Simulation summary

| Crystal | Case | Theory | Remark | Result |
|---|---|---|---|---|
| cubic SZn | Al_Zn–Hᵢ, charge 0, C3v symmetry, local vibrational mode: the highest of 5, mainly a stretch of Al-H | RPBE at r²SCAN's lattice | - | harmonic vibrational frequency (64-site supercell, single k-point) 1626 1/cm |
| amorphous silicon oxycarbide with 9% C and no H (modelled as Si42C10O64) | reaction Si-C + HBr → Si-Br + H-C of one molecule with one Si-C bond, at one 1.89 Å bond picked as typical, with the attacked Si bonded to 2 O and 2 C, and the leaving C to 4 Si at angles of 82°, 112° and 120° to the bond | r²SCAN on r²SCAN+rVV10 geometries | the same calculation in r2SCAN+rVV10 missed its lab check on reaction energies; the glass is a bond-switching model | net reaction energy E_rxn (reference: molecule in vacuum and empty glass matrix, negative values favorable) 1.62 eV |
| dissociation of adsorbed H₂ into 2 H adatoms on Ru(0001) with CH₂CHCH₂ preadsorbed at 2.9 nm⁻² | cell cross-section 1.02 nm^2 | r²SCAN+rVV10//rev-vdW-DF2 | the same calculation in rev-vdW-DF2 missed its lab check on clean surfaces' barriers | transition-state energy relative to the adsorbed reactant 0.01 eV; E_a of the reverse step, with the products adsorbed apart as the reference 0.85 eV; transition-state energy referenced to the vapour-phase reactant -0.59 eV; E_TS(covered) − E_TS(clean), both relative to the gas phase 0.08 eV |
| CH₃CHCH₃ adsorbed on Al/Cu-terminated η2-CuAl (001) (b < c < a axis convention) | - | rev-vdW-DF2 | this method missed its lab check | E_form using CH₄ gas and H₂ gas as references 1.20 eV |